{"formula": "wurtzite CdS(112̄0) surface", "case": "film 4.2 angstroms in thickness", "xc": "PBE", "VBM depth below vacuum [eV]": 6.17, "experiment": "CdS (P63mc): ionisation energy = 7.21 eV"}
{"formula": "Ca₂PbO₄(010) surface", "sg": "Pbam, no. 55", "case": "film 9.7 angstroms in thickness", "xc": "MS2", "VBM depth below vacuum [eV]": 5.13}
{"formula": "RbAsF₆(112̄0) surface", "sg": "R3̄, no. 148", "case": "film 3.9 angstroms in thickness", "xc": "HSE03", "VBM depth below vacuum [eV]": 10.79}
{"formula": "CdBiS2Cl", "sg": "Pnma", "case": "(001) surface, 12.5 Å film", "xc": "PBEsol", "VBM depth below vacuum [eV]": 5.13}
{"formula": "zinc-blende InSb(110) surface", "case": "film 18.8 angstroms in thickness", "xc": "HSEsol", "VBM depth below vacuum [eV]": 4.94, "experiment": "ionisation energy = 4.77 eV (single crystal, (110) face, photoelectric threshold)"}
{"formula": "Rb₄IrAuC₄(112̄0) surface", "sg": "P3̄m1, no. 164", "case": "film 8.3 angstroms in thickness", "xc": "HSE06@PBE", "remark": "doubtful: the k-mesh, or the interpolation on it, may be too coarse", "VBM depth below vacuum [eV]": 2.68}
{"formula": "HgZnS₂(112̄0) surface", "sg": "R3m, no. 160", "case": "film 4.0 angstroms in thickness", "xc": "PBE", "VBM depth below vacuum [eV]": 5.81}
{"formula": "rock-salt LiCl(001) surface", "sg": "Fm3̄m, no. 225", "case": "film 5.1 angstroms in thickness", "xc": "LDA", "VBM depth below vacuum [eV]": 7.28}
{"formula": "B2 KI(110) surface", "case": "film 6.1 angstroms in thickness", "xc": "r2SCAN+D4", "VBM depth below vacuum [eV]": 5.37, "experiment": "KI (Fm-3m): ionisation energy = 7.3 eV (photoemission threshold)"}
{"formula": "Mo₂S₃Te", "sg": "Cm, no. 8", "case": "sheet, 2L", "xc": "PBE+D3(BJ)", "VBM depth below vacuum [eV]": 5.07}
{"formula": "CdCl2", "sg": "R-3m", "case": "sheet, 3 layers", "xc": "HSE06@PBE", "VBM depth below vacuum [eV]": 8.91}
{"formula": "BeCl₂", "sg": "P3̄m1, no. 164", "case": "sheet, 1 layer thick", "xc": "LDA", "VBM depth below vacuum [eV]": 7.79}